L11 NiCu in R-3m by DFT (PBEsol) (remark: doubtful) -> average DOS within approximately ±0.2 eV of the Fermi level 0.842 states/eV per atom, spin polarisation near the Fermi level -28.67 %
ZnCu2O3 in Pmmn, no. 59 by optB88-vdW -> ΔE_f -1.0 eV atom⁻¹
Ba2CuHgS4 in P4/mmm, no. 123, Se on the S site (SeS) (5-fold site), substituted fraction x = 1/16 by r²SCAN+SOC (remark: doubtful) -> average DOS within approximately ±0.4 eV of the Fermi level 0.116 states/eV per atom
GeSb2SeTe3 in R3m, no. 160, neutral interstitial Sb (Sb(i)), relative to the pure elements, supercell of 28 atoms by DFT (PBE) -> formation energy E_f 1.3 eV
InAlSb2 in Cm, no. 8 by HSE06 hybrid DFT -> calculated largest spacing between adjacent energy levels near the Fermi level 1.289 eV, calculated HOMO-LUMO energy gap ΔE_HL 1.289 eV
BN in P-6m2, no. 187, neutral B vacancy (VB) (site 2 of 2), 36-atom supercell, N-rich conditions by SevenNet-l3i5 (machine-learned potential) (remark: doubtful: it includes the strain energy of another functional's geometry) -> formation energy E_f 7.6 eV
24H-CdI2, sheet, 2L by PBE0@PBE -> EA 3.3 eV
Mg4TiSiO8 in P3m1, no. 156, F on the O site (FO) (site 1 of 4), 4.17% F doping by DFT (PBEsol) -> a-axis length 5.973 Å, c-axis length 4.957 Å, mean dopant-site bond length (CN = 4) 2.013 Å, atomic volume change ΔΩ/Ω_0 0.501 %
FeB-type HfSi in Pnma, no. 62, neutral interstitial Si (Si(i)), 32-atom supercell, Hf-rich conditions by r2SCAN meta-GGA -> formation energy E_f 6.4 eV
TaMoCN(11-20) slab in P-6m2, no. 187, 5.4 Å thick layer by DFT (PBEsol) -> work function Φ 4.0 eV
monoclinic Cu2SnS3(010) slab, 5.7 Å thick layer by PET-MAD-S 1.6 (machine-learned potential) -> E_surf 0.5 J m⁻²
diamond cubic Si in Fd-3m, (111) surface, 15.8 Å film, hydrogen-capped by HSE06 hybrid DFT -> calculated minimum direct band gap 2.367 eV; vs experiment: bulk Si (diamond, Fd-3m): smallest direct gap 3.3 eV (300 K)
In3As2Sb(100) slab in I-4m2, no. 119, 4.4 Å thick layer by DFT (PBEsol) -> EA 3.8 eV
Sr2VO4, (001) film, ~13 Å thick, outermost Sr replaced by Ca by r2SCAN meta-GGA -> work function Φ 2.8 eV
CsRbLi4I6 in C2/m by DFT (PBEsol) -> electron band mass 0.31 m_0
Mo2SSe3 in P3m1, neutral S interstitial, 24-atom cell, from the pure elements by rev-vdW-DF2 -> formation energy E_f 2.1 eV
trigonal BaSi2 by RPBE+D3 -> calculated E_gap 0.0 eV; vs experiment: BaSi2 (orthorhombic): band gap 1.3 eV (polycrystal, resistivity vs temperature)
Mg2Zn4S3Te3 in Cm, no. 8 by r2SCAN meta-GGA (remark: doubtful) -> relative permittivity ε_r (electronic contribution, averaged over directions) 5.828, directionally averaged long-wavelength refractive index 2.414
MnRuAs in P-62m by DFT (PBE) -> average DOS within approximately ±0.4 eV of the Fermi level 0.573 states/eV per atom, spin polarisation near the Fermi level -27.09 %, maximum local spin moment 3.516 Bohr magnetons
ScNbN2Br2, C substituting for N (site 2 of 2) in a sheet, 12.5% C by DFT (PBEsol) (remark: doubtful) -> work function Φ 6.9 eV
In2HfSiO7 in Cm, no. 8 by DFT (PBE) -> electron band mass 0.42 m_0
ZrTiC2(010) slab in Pmmn, no. 59, 9.1 Å thick layer by DFT (PBE) -> E_surf 1.5 J m⁻²
CaMg7Si4 in P-43m, no. 215, Al on the Mg site (AlMg) (site 1 of 3), substituted fraction x = 1/14 by DFT (PBEsol) (remark: doubtful: it includes the strain energy of another functional's geometry) -> energy of substitution 0.6 eV
MgV2O6(110) slab in C2/m, no. 12, 9.6 Å thick layer by r2SCAN meta-GGA -> E_surf 0.8 J m⁻²